DFT results

hexagonal RuGa2Al6 (space group P-62m, No. 189) was studied in PET-OMat-S (machine-learned potential), where its second-order elastic constant C44 equals 36.39 GPa, its VRH Poisson's ratio equals 0.318, its longitudinal sound velocity vl (polycrystalline) equals 5.409 km/s, its isotropic aggregate VS equals 2.794 km/s and its Debye characteristic temperature from elastic data equals 367.1 K. Sn3Ge2Si3 (space group P3m1) was studied in PET-OMat-S (machine-learned potential), where its second-order elastic constant C44 equals 18.68 GPa, its VRH Poisson's ratio equals 0.293, its theoretical Vickers hardness (Hv, empirical model) equals 3.674 GPa, its longitudinal sound velocity vl (polycrystalline) equals 4.277 km/s, its isotropic aggregate VS equals 2.315 km/s and its Debye characteristic temperature from elastic data equals 257.1 K. InAl2As2Sb (space group P3m1) was studied in SevenNet-0 (machine-learned potential), where its second-order elastic constant C44 equals 17.86 GPa, its VRH Poisson's ratio equals 0.330, its theoretical Vickers hardness (Hv, empirical model) equals 3.096 GPa, its longitudinal sound velocity vl (polycrystalline) equals 4.286 km/s, its isotropic aggregate VS equals 2.160 km/s and its Debye characteristic temperature from elastic data equals 238.2 K. trigonal ordered Mg0.25Cd0.25Zn0.5S (space group P3m1, No. 156) was studied in PET-OMat-S+D3(BJ) (machine-learned potential), where its second-order elastic constant C44 equals 19.71 GPa, its VRH Poisson's ratio equals 0.344, its longitudinal sound velocity vl (polycrystalline) equals 5.027 km/s, its isotropic aggregate VS equals 2.452 km/s and its Debye characteristic temperature from elastic data equals 294.8 K. Within HSEsol, CaLaPdGa (space group F-43m) is found to have a second-order elastic constant C44 of 25.90 GPa, a VRH Poisson's ratio of 0.357, a longitudinal sound velocity vl (polycrystalline) of 3.735 km/s, an isotropic aggregate VS of 1.763 km/s and a Debye characteristic temperature from elastic data of 205.1 K. Within PET-OMat-S (machine-learned potential), tetragonal ordered CuS0.5Te0.5 (space group P-4m2, No. 115) is found to have a second-order elastic constant C44 of 23.21 GPa, a VRH Poisson's ratio of 0.408, a longitudinal sound velocity vl (polycrystalline) of 3.981 km/s, an isotropic aggregate VS of 1.568 km/s and a Debye characteristic temperature from elastic data of 191.5 K. Within EAM (force field), tetragonal Ti2ZrAl5 (space group I4/mmm, No. 139) is found to have a second-order elastic constant C44 of 15.19 GPa, a VRH Poisson's ratio of 0.419, a longitudinal sound velocity vl (polycrystalline) of 4.960 km/s, an isotropic aggregate VS of 1.851 km/s and a Debye characteristic temperature from elastic data of 239.2 K. rhombohedral In2Ga3Al2Sb7 (space group R3m, No. 160) was studied in DFT (PBEsol), where its second-order elastic constant C44 equals 23.15 GPa, its VRH Poisson's ratio equals 0.275, its theoretical Vickers hardness (Hv, empirical model) equals 3.903 GPa, its longitudinal sound velocity vl (polycrystalline) equals 3.987 km/s, its isotropic aggregate VS equals 2.221 km/s and its Debye characteristic temperature from elastic data equals 235.8 K. trigonal ordered Hg0.25Zn0.75Se0.75Te0.25 (space group P3m1, No. 156) was studied in PET-OMat-S (machine-learned potential), where its second-order elastic constant C44 equals 17.69 GPa, its VRH Poisson's ratio equals 0.319, its longitudinal sound velocity vl (polycrystalline) equals 3.489 km/s, its isotropic aggregate VS equals 1.798 km/s and its Debye characteristic temperature from elastic data equals 200.6 K. Within PET-OMat-S (machine-learned potential), tetragonal NbFePtPd (space group I-4m2, No. 119) is found to have a second-order elastic constant C44 of 109.3 GPa, a VRH Poisson's ratio of 0.328, a longitudinal sound velocity vl (polycrystalline) of 4.760 km/s, an isotropic aggregate VS of 2.411 km/s and a Debye characteristic temperature from elastic data of 325.4 K. hexagonal AuAl (space group P-6m2, No. 187) was studied in DFT (PBEsol), where its second-order elastic constant C44 equals 63.04 GPa. trigonal TiMo2SiC4 (space group P3m1, No. 156) was studied in hybrid DFT (HSE06), where its second-order elastic constant C44 equals 85.67 GPa, its VRH Poisson's ratio equals 0.340, its longitudinal sound velocity vl (polycrystalline) equals 7.555 km/s, its isotropic aggregate VS equals 3.723 km/s and its Debye characteristic temperature from elastic data equals 544.5 K. LaSc2NO2 (space group P-3m1) was studied in MACE-MPA-0 (machine-learned potential), where its second-order elastic constant C44 equals 99.51 GPa, its VRH Poisson's ratio equals 0.245, its longitudinal sound velocity vl (polycrystalline) equals 7.285 km/s, its isotropic aggregate VS equals 4.232 km/s and its Debye characteristic temperature from elastic data equals 592.8 K. tetragonal SrCu2Te2 (space group I4/mmm, No. 139) was studied in PET-MAD-S 1.6 (machine-learned potential) (remark: doubtful: the cell is unstable against strain in DFT), where its second-order elastic constant C44 equals 1.58 GPa and its VRH Poisson's ratio equals 0.406. Within SevenNet-l3i5 (machine-learned potential), tetragonal Au4Pd3 (space group I4/mmm, No. 139) is found to have a second-order elastic constant C44 of 41.26 GPa, a VRH Poisson's ratio of 0.403, a longitudinal sound velocity vl (polycrystalline) of 3.307 km/s, an isotropic aggregate VS of 1.335 km/s and a Debye characteristic temperature from elastic data of 175.3 K. tetragonal Pd2RhAl (space group P4/mmm, No. 123) was studied in PET-OMat-S (machine-learned potential), where its second-order elastic constant C44 equals 86.18 GPa, its VRH Poisson's ratio equals 0.344, its longitudinal sound velocity vl (polycrystalline) equals 5.164 km/s, its isotropic aggregate VS equals 2.520 km/s and its Debye characteristic temperature from elastic data equals 345.3 K. Within PET-OMat-S (machine-learned potential), tetragonal Ta2MoIr (space group P4/mmm, No. 123) is found to have a second-order elastic constant C44 of 82.31 GPa, a VRH Poisson's ratio of 0.358, a longitudinal sound velocity vl (polycrystalline) of 4.581 km/s, an isotropic aggregate VS of 2.153 km/s and a Debye characteristic temperature from elastic data of 282.6 K. Within MACE-MPA-0 (machine-learned potential), La3YSe6 (space group P3m1) is found to have a second-order elastic constant C44 of 30.38 GPa, a VRH Poisson's ratio of 0.371, a longitudinal sound velocity vl (polycrystalline) of 3.612 km/s, an isotropic aggregate VS of 1.635 km/s and a Debye characteristic temperature from elastic data of 177.2 K. Within DFT (PBEsol), Hf3Te2Se (space group R32) is found to have a second-order elastic constant C44 of 117.7 GPa, a VRH Poisson's ratio of 0.259, a longitudinal sound velocity vl (polycrystalline) of 4.307 km/s, an isotropic aggregate VS of 2.458 km/s and a Debye characteristic temperature from elastic data of 292.8 K. tetragonal AgScPbO4 (space group I-4, No. 82) was studied in SevenNet-l3i5 (machine-learned potential), where its second-order elastic constant C44 equals 14.14 GPa and its VRH Poisson's ratio equals 0.405. trigonal VMoSi4C6 (space group P3m1, No. 156) was studied in PET-OMat-S (machine-learned potential), where its second-order elastic constant C44 equals 72.52 GPa, its VRH Poisson's ratio equals 0.280, its longitudinal sound velocity vl (polycrystalline) equals 9.059 km/s, its isotropic aggregate VS equals 5.008 km/s and its Debye characteristic temperature from elastic data equals 745.3 K. Mg2MnHgTe4 (space group P3m1) was studied in DFT (PBEsol) (remark: not the ground state), where its second-order elastic constant C44 equals 9.68 GPa, its largest single-site spin moment (m_max) equals 4.387 μB, its VRH Poisson's ratio equals 0.367, its longitudinal sound velocity vl (polycrystalline) equals 3.259 km/s, its isotropic aggregate VS equals 1.496 km/s and its Debye characteristic temperature from elastic data equals 156.7 K. Within PET-OMAD-S (machine-learned potential), CsBeSb (space group P-6m2) is found to have a second-order elastic constant C44 of 13.90 GPa, a VRH Poisson's ratio of 0.206, a longitudinal sound velocity vl (polycrystalline) of 3.521 km/s, an isotropic aggregate VS of 2.143 km/s and a Debye characteristic temperature from elastic data of 225.1 K. rhombohedral Pb4SnS4Se (space group R-3m, No. 166) was studied in DFT (PBEsol), where its second-order elastic constant C44 equals 50.69 GPa, its VRH Poisson's ratio equals 0.265, its longitudinal sound velocity vl (polycrystalline) equals 3.700 km/s, its isotropic aggregate VS equals 2.092 km/s and its Debye characteristic temperature from elastic data equals 234.4 K.